Calculated properties

## amorphous InGaZnO4, O atom (bonded to 2 In and 2 Ga; to 1 In and 2 Ga without the defect; 3.62 Å from the defect) at an O vacancy (charge +2; the missing O was bonded to 2 Ga and 1 Zn; nearest metals Zn at 1.6 Å, Ga at 2.3 Å, Ga at 2.3 Å, Ga at 2.6 Å and Ga at 3.2 Å)
r2SCAN results
remark: not checked against measurements; a learned potential made the glass; without the cell's charged background, about 0.2 eV higher per unit of positive charge; with the core hole its sign may differ
initial-state contribution to the O 1s binding energy shift from the average over O atoms in the defect-free film: 0.58 eV
initial-state O 1s core-level binding energy shift relative to the same atom in the defect-free structure: 0.52 eV